Calculated properties

* Pd3Nb in P6_3/mmc: GGA-PBEsol phonon-limited resistivity at 300 K 24 μΩ cm
* ThZnLi2Te4 in P2/m: HSE06 (remark: without LO-TO splitting) highest zone-center phonon frequency 281 cm-1
* ScZn2 in P6/mmm: PET-OMat-S (machine-learned potential) (remark: without LO-TO splitting) highest zone-center phonon frequency 212 cm-1
* InSn2Au3 in P-6m2: GGA-PBEsol density 11.96 g/cm³, mean distance to the nearest neighbour 2.888 Å, lattice constant a 3.264 Å, lattice constant c 14.19 Å, mean distance from the Sn site to its 12 nearest neighbours 3.208 Å